Calculated properties

Within r2SCAN+rVV10, a rearranged form of fluorinated α-Al2O3(1-102), with terminal F and bridging F, after replacing 1.6 O per nm² by 2 F each (A = 1.22 nm² per surface cell) (remark: a rebuilt layer, which a real surface needn't reach; from a provisional projection) is found to have a F-Al ICOHP (avg.), added F attached to 1 Al of -7.69 eV and an ICOBI_avg (F–Al) for added F with 1 F–Al bonds of 0.67.